Calculated properties

[N12] Au3Ag7In2 (P3m1): density of states within about 0.4 eV of the Fermi level = 0.318 states/eV per atom
[DFT-HSE06] CrPd6Zn (Pmmm, orthorhombic), Pt substituting for Pd (Pt_Pd) (next to 2 Cr, 8 Pd and 2 Zn), substituted fraction x = 1/24: density of states within about 0.4 eV of the Fermi level = 0.541 states/eV per atom, spin polarisation near the Fermi level = -27.61 %, net spin moment of the cell = 3.357 μB, largest spin moment on one atom = 3.659 μB
[DFT-r2SCAN] HfZrMoZn (P4mm, tetragonal), Nb substituting for Zr (Nb_Zr), substituted fraction x = 1/8: density of states within about 0.4 eV of the Fermi level = 0.803 states/eV per atom
[DFT-r2SCAN] ordered Hf0.6Ti0.4N (I4/mmm, tetragonal), Sn substituting for Hf (Sn_Hf) (site 2 of 2), substituted fraction x = 1/15: density of states within about 0.4 eV of the Fermi level = 0.372 states/eV per atom
[DFT-r2SCAN] Sc4CNSe2 (P2/m), V substituting for Sc (next to 2 C and 1 N), 1 in 16: density of states within about 0.4 eV of the Fermi level = 0.261 states/eV per atom, spin polarisation near the Fermi level = -9.06 %, net spin moment of the cell = 1.901 μB, largest spin moment on one atom = 1.859 μB
[DFT-r2SCAN] PbSi5Ge6 (P3m1, trigonal): density of states within about 0.4 eV of the Fermi level = 0.151 states/eV per atom
[DFT-HSE06] Ti2NbCo6Pt3 (Pm, monoclinic), Fe substituting for Pt (Fe_Pt) (next to 8 Co, 2 Nb and 2 Ti), substituted fraction x = 1/6: density of states within about 0.4 eV of the Fermi level = 0.276 states/eV per atom, spin polarisation near the Fermi level = -11.13 %, net spin moment of the cell = 11.45 μB, largest spin moment on one atom = 2.697 μB
[N12-SX] Ti7Cu3Al4 (P4mm, tetragonal), Sn substituting for Al (Sn_Al) (site 2 of 4), Sn doping level: 25%: density of states within about 0.4 eV of the Fermi level = 0.664 states/eV per atom
[DFT-PBEsol] TiIrGe (Pnma, orthorhombic), neutral missing Ti atom (v_Ti), periodic cell with 24 atoms: density of states within about 0.4 eV of the Fermi level = 0.626 states/eV per atom
[DFT-PBEsol] YFe4Ni8 (C2/m, monoclinic), neutral antisite Fe on the Ni sublattice (Fe_Ni) (14-fold site), periodic cell with 26 atoms (remark: doubtful: it relaxed to a cell whose proportions differ from the given one's by over 8%): density of states within about 0.4 eV of the Fermi level = 1.064 states/eV per atom, spin polarisation near the Fermi level = -43.67 %, net spin moment of the cell = 28.35 μB, largest spin moment on one atom = 2.641 μB
[DFT-r2SCAN] LaZnSi (I-4m2, tetragonal), neutral missing Zn atom (v_Zn), periodic cell with 30 atoms: density of states within about 0.4 eV of the Fermi level = 0.529 states/eV per atom
[DFT-r2SCAN] Nb3SnS6 (P6322, hexagonal), vanadium substituting for Nb (site 2 of 2), substituted fraction x = 1/12: density of states within about 0.4 eV of the Fermi level = 0.336 states/eV per atom